DFT results

Mn5Si3-type Zr5Si3; MS-PBEl; D(E) averaged from about 0.4 eV below to about 0.4 eV above EF: 0.497 states/eV per atom
intermetallic MgRh2Al (#123), neutral antisite rhodium on the magnesium sublattice (RhMg), 32 atoms/cell; DFT-r2SCAN; D(E) averaged from about 0.4 eV below to about 0.4 eV above EF: 0.408 states/eV per atom
zinc aluminum sulfide ZnAl5S8 (#216); DFT (LDA) (remark: doubtful); D(E) averaged from about 0.4 eV below to about 0.4 eV above EF: 0.158 states/eV per atom
intermetallic V3Ir5 (#38); DFT-r2SCAN; D(E) averaged from about 0.4 eV below to about 0.4 eV above EF: 0.790 states/eV per atom